## Zn3SnO (space group Pm-3m, #221)
mTASK results
density of states within about 0.2 eV of the Fermi level: 0.256 states/eV per atom

## IrPdO4 (space group Cmmm), +0.75% biaxial strain in the (001) plane
HSE06 results
density of states within about 0.2 eV of the Fermi level: 0.117 states/eV per atom
spin polarisation near the Fermi level: -23.94 %
largest spin moment on one atom: 0.594 μB
energy relative to the unstrained cell: 1.537 meV/atom
mean in-plane stress, positive in tension: 3.093 GPa

## Ni4Ag (space group R-3m)
r2SCAN results
volume: 12 Å³ per atom

## InAl4SbAs4 (space group Imm2, #44), +0.5% equibiaxial strain in (001)
r2SCAN results
remark: without LO-TO splitting
top optical phonon: 369 cm⁻¹

## BaPbF6 (space group R-3m, #166), using the BaMoF6 cell parameters
WC results
calculated smallest direct gap: 2.604 eV

## Nb4Rh4Ga2BiSb (space group I-4), on the lattice of Nb4Co4Ga2BiSb
HSE06 results
mean distance to the nearest neighbour: 2.470 Å
mean distance from the Rh site to its 8 nearest neighbours: 2.517 Å

## ScTiCu4ZnAl (space group P4/mmm, #123)
PBEsol results
resistivity at 300 K: 19 μΩ cm

## Sn5SSe2Te2 (space group R3m), on the lattice of Ge5SSe2Te2
PBEsol results
mean distance to the nearest neighbour: 2.824 Å
mean distance from the Sn site to its 6 nearest neighbours: 2.848 Å

## TiVC (space group I-42d, #122)
LDA results
energy of formation: -0.6 eV per atom

## TaIrCu2 (space group I4/mmm, #139)
SCAN results
volume: 13 Å³ per atom

## ZrS2 (space group P21/c, #14)
PET-OMAD-S (machine-learned potential) results
volume: 20 Å³ per atom

## Cs2LiAlF6 (space group P-3m1, #164)
PBEsol results
volume: 16 Å³ per atom

## VGeP (space group P4/nmm)
PET-MAD-S 1.6 (machine-learned potential) results
elastic constant C44: 90.93 GPa
Poisson's ratio (Hill average): 0.223
longitudinal speed of sound in a polycrystal: 6.993 km/s
transverse speed of sound in a polycrystal: 4.174 km/s
elastic Debye temperature: 566.8 K

## CaIn3Zn (space group I4mm)
PBEsol results
calculated band gap: 0.0 eV

## BaMgTe2 (space group Cmcm, #63)
SOGGA results
lowest optical phonon at the zone centre (negative if imaginary): -40.05 cm⁻¹

## PtAl4Ge (space group P4/mmm, #123)
PBEsol results
lowest optical phonon at the zone centre (negative if imaginary): 105.9 cm⁻¹
resistivity from phonons at 300 K (in the basal plane): 22.07 μΩ cm
resistivity from phonons at 300 K (along c): 24.03 μΩ cm
electron-phonon coupling constant λ: 0.406
electrons' mean free path at 300 K: 11.64 nm